{"compound": "BaSr3Zn8", "space_group": "P3m1, no. 156", "method": "r²SCAN", "CIELAB lightness L*": 83, "CIE a*": 0.00, "b*": 4, "C*ab": 4}
{"compound": "La4SnBiO", "space_group": "Cmcm", "method": "r²SCAN+rVV10", "product of resistivity and electron mean free path along the least favourable axis [×10⁻¹⁶ Ω m²]": 53.5, "current spin polarisation P [%]": 15}
{"compound": "TaAlSi", "space_group": "Fdd2, no. 43", "method": "r²SCAN", "density of states at the Fermi level [per eV per atom]": 0.29}
{"compound": "Y4GeAsTe2", "space_group": "P2/m, no. 10", "method": "r²SCAN+rVV10", "spectral width of the hyperbolic regime [eV]": 0.03, "mean imaginary part of the interband dielectric function from 800 to 2500 nm": 1.7}
{"compound": "TaNb6Ge", "space_group": "R-3m, no. 166", "method": "r²SCAN", "density of states at the Fermi level [per eV per atom]": 0.76}
{"compound": "Sr3Pt2Cu4", "space_group": "C2/m", "method": "r²SCAN", "CIELAB lightness L*": 71, "CIE a*": 3, "b*": -6, "C*ab": 6}
{"compound": "SrLaGa3", "space_group": "Cmcm, no. 63", "method": "r²SCAN", "elastic constant C44 [GPa]": 39.0, "elastic constant C55 [GPa]": 43.8, "elastic constant C66 [GPa]": 34.0}
{"compound": "Hf2MnZn", "space_group": "P4/mmm, no. 123", "method": "r²SCAN", "bare conduction-electron plasma energy Ep [eV]": 3.66, "minimum unscreened plasma energy over polarizations [eV]": 3.30, "lowest plasmon energy [eV]": 15.77, "absorptance averaged over the solar spectrum in the opaque limit [%]": 50, "daylight transmittance of a 10 nm film [%]": 21, "spectral width of the hyperbolic regime [eV]": 0.00}
{"compound": "ScPt2Zn2Ga2", "space_group": "R-3m, no. 166", "method": "r²SCAN", "shortest Pt–Ga bond length [angstrom]": 2.52, "shortest Pt–Zn bond length [angstrom]": 2.55, "shortest Sc–Ga bond length [angstrom]": 2.76}
{"compound": "MoRuP", "space_group": "P-62m, no. 189", "method": "r²SCAN", "magnitude of CQ(Ru) [MHz]": 53.1, "highest nuclear quadrupole resonance frequency of ruthenium [MHz]": 15.9}
{"compound": "LiSrAcS3", "space_group": "P21/m, no. 11", "method": "r²SCAN+rVV10 shifted to the HSE06 gap", "RI at 589 nm (vibration direction 30° from a)": 2.21, "n (E ∥ b, λ = 589 nm)": 2.26, "n at 589 nm along the indicatrix axis 38° from the crystallographic c axis": 2.27}
{"compound": "BaSrYBiO6", "space_group": "P222, no. 16", "method": "r²SCAN", "E(VB) − E(VB−1) [eV]": 0.00}